Calculated properties

Calculations on Tb vacancy in Tb3WO6(BO3) (P63) with r²SCAN with HSE06 band edges (remark: further charges may be stable) yield a number of unpaired non-4f electrons (q = +2) of 1, a number of unpaired non-4f electrons (q = +1) of 0.00, a number of unpaired non-4f electrons (q = -1) of 0.00, a number of unpaired non-4f electrons (q = -2) of 1 and a number of unpaired non-4f electrons (q = -3) of 0.00.
Calculations on antisite Pr on the Cs sublattice in CsPrS₂ (R-3m, No. 166) with r²SCAN+rVV10 with HSE06 band edges (remark: further charges may be stable) yield a number of unpaired non-4f electrons (q = +2) of 0.00 and a number of unpaired non-4f electrons (q = +1) of 1.
With r²SCAN with HSE06 band edges, we obtain for substitutional Gd on the Ag site in pirquitasite (silver zinc tin sulfide) (I-4, No. 82) (2c (0, 0.5, 0.25)) a number of unpaired non-4f electrons (q = +2) of 0.00, a number of unpaired non-4f electrons (q = +1) of 1 and a number of unpaired non-4f electrons (q = 0) of 0.00.
Calculations on substitutional vanadium on the Tb site in TbSF (P4/nmm, No. 129) with r²SCAN with HSE06 band edges yield a number of unpaired non-4f electrons (q = +2) of 0.00, a number of unpaired non-4f electrons (q = +1) of 1, a number of unpaired non-4f electrons (q = 0) of 2 and a number of unpaired non-4f electrons (q = -1) of 3.
Calculations on substitutional Cr on the Er site in NaErO₂ (C2/c, No. 15) (on the 4e position, fractional coordinates 0, 0.31, 0.25) with r²SCAN with HSE06 band edges yield a number of unpaired non-4f electrons (q = +3) of 0.00, a number of unpaired non-4f electrons (q = +2) of 1, a number of unpaired non-4f electrons (q = +1) of 2, a number of unpaired non-4f electrons (q = 0) of 3, a number of unpaired non-4f electrons (q = -1) of 4 and a number of unpaired non-4f electrons (q = -2) of 5.
Calculations on substitutional Dy on the K site in potassium tetrahydroborate (P4₂/nmc, No. 137) with r²SCAN with HSE06 band edges yield a number of unpaired non-4f electrons (q = +2) of 0.00, a number of unpaired non-4f electrons (q = +1) of 1 and a number of unpaired non-4f electrons (q = 0) of 2.
Calculations on substitutional Fe on the Tm site in TmAgSe₂ (P2₁2₁2₁, No. 19) with r²SCAN with HSE06 band edges (remark: further charges may be stable) yield a number of unpaired non-4f electrons (q = 0) of 5, a number of unpaired non-4f electrons (q = -1) of 4 and a number of unpaired non-4f electrons (q = -2) of 3.
Calculations on substitutional Tm on the Sn site in SnGeO₄ (Cmmm, No. 65) with r²SCAN with HSE06 band edges (remark: further charges may be stable) yield a number of unpaired non-4f electrons (q = 0) of 1 and a number of unpaired non-4f electrons (q = -1) of 0.00.
Calculations on interstitial Dy in TlDySe₂ (R-3m, No. 166) with r²SCAN+rVV10 with HSE06 band edges yield a number of unpaired non-4f electrons (q = +3) of 0.00, a number of unpaired non-4f electrons (q = +2) of 1, a number of unpaired non-4f electrons (q = +1) of 0.00, a number of unpaired non-4f electrons (q = 0) of 1 and a number of unpaired non-4f electrons (q = -1) of 0.00.
Calculations on substitutional Nd on the Mg site in clinopyroxene magnesium metagermanate (C2/c, No. 15) (on the 4e position, fractional coordinates 0, 0.73, 0.25) with r²SCAN with HSE06 band edges (remark: further charges may be stable) yield a number of unpaired non-4f electrons (q = +1) of 0.00 and a number of unpaired non-4f electrons (q = 0) of 1.
With r²SCAN with HSE06 band edges, we obtain for substitutional Sm on the Cu site in KCuZrSe₃ (Cmcm, No. 63) (remark: further charges may be stable) a number of unpaired non-4f electrons (q = +2) of 0.00 and a number of unpaired non-4f electrons (q = +1) of 1.
With r²SCAN with HSE06 band edges, we obtain for substitutional Dy on the Hf site in Hf₇TiO₁₆ (P1, No. 1) (1a position with (x, y, z) = (0.97, 0.99, 0.49)) a number of unpaired non-4f electrons (q = +1) of 0.00, a number of unpaired non-4f electrons (q = 0) of 1 and a number of unpaired non-4f electrons (q = -1) of 0.00.
With r²SCAN with HSE06 band edges, we obtain for substitutional Dy on the Ge site in Ge(SO₃)₂ (P2₁/c, No. 14) (remark: further charges may be stable) a number of unpaired non-4f electrons (q = +1) of 0.00, a number of unpaired non-4f electrons (q = 0) of 1 and a number of unpaired non-4f electrons (q = -1) of 0.00.